At the DFT (r2SCAN) level, Li4Ca3F10 in No. 139 shows a ΔEf of -3.70 eV atom⁻¹.
According to DFT (r2SCAN), Pt4AlSi in P21/m has a ΔEf of -0.76 eV atom⁻¹.
According to DFT (r2SCAN), CsAgF5 in No. 123 has a ΔEf of -1.69 eV atom⁻¹.
Experiment gives K2CrO4 (Pnma) a formation enthalpy of -1403.7 kJ/mol (298 K). At the r2SCAN+U level, K2CrO4 in No. 227 shows a ΔEf of -1.98 eV atom⁻¹.
According to r2SCAN+rVV10, RbBi2BrF6 in No. 164 has a ΔEf of -2.51 eV atom⁻¹.
When RbI (cubic, Fm-3m) is measured, the formation enthalpy is -334 kJ/mol (298 K). According to DFT (r2SCAN), CsCl-type RbI in Pm-3m has a ΔEf of -1.70 eV atom⁻¹.
At the r2SCAN0 level, BeHBO3 in No. 1 shows a ΔEf of -2.36 eV atom⁻¹.
At the DFT-PBE level, WAlB MAB phase shows a ΔEf of -0.30 eV atom⁻¹.
According to DFT (r2SCAN), WTeO6 in No. 155 has a ΔEf of -1.60 eV atom⁻¹.
At the hybrid DFT (HSE06) level, Na2PtH2 in I4/mmm (no spin) shows a ΔEf of -0.36 eV atom⁻¹.
According to r2SCAN+rVV10, CsBr2F in No. 187 has a ΔEf of -1.46 eV atom⁻¹.
At the rev-vdW-DF2 level, Zn2NCl in Pna21 shows a ΔEf of -0.59 eV atom⁻¹.
At the DFT (r2SCAN) level, CoNiBe2 in No. 166 shows a ΔEf of -0.35 eV atom⁻¹.
At the DFT (r2SCAN) level, La3CO2I3 in No. 2 shows a ΔEf of -2.39 eV atom⁻¹.
According to DFT (r2SCAN), Pa2Rh6B in Fm-3m has a ΔEf of -0.97 eV atom⁻¹.
According to r2SCAN+rVV10, RuReBr2Cl4 in No. 12 has a ΔEf of -0.67 eV atom⁻¹.